According to rev-vdW-DF2, HCOO on the (110) surface of molybdenum precovered with 1.7 (CH3)3CN species per nm² (surface cell area 1.75 nm²) has a smallest bond length between O of the adsorbate and Mo of the surface of 2.15 Å, a smallest bond length between C of the adsorbate and Mo of the surface of 2.23 Å, a length of the longest O-C bond within the adsorbed species of 1.38 Å and an intramolecular C–H bond length of the adsorbed species of 1.10 Å.